- ordered Sn0.25Ge0.5Si0.25S2 (P-4): AM05 calculated direct gap E_g,dir 2.328 eV
- tI16-B2CO, at 10 GPa: HSE06 calculated direct gap E_g,dir 5.022 eV
- RbMgAuSe2 (Cmme): HISS+SOC calculated direct gap E_g,dir 3.196 eV
- half-Heusler TaPtGa: DD-r²SCANH calculated direct gap E_g,dir 1.487 eV
- GaAl5P3As3 (P3m1): HSE06 calculated direct gap E_g,dir 2.394 eV
- ZnCd2STe2 (C222): HSE06 calculated direct gap E_g,dir 1.131 eV
- ordered ZnS0.8Te0.2 (R3m): HISS+SOC calculated direct gap E_g,dir 1.219 eV
- ScZr2NbO8 (I-4): HSE06 calculated direct gap E_g,dir 5.147 eV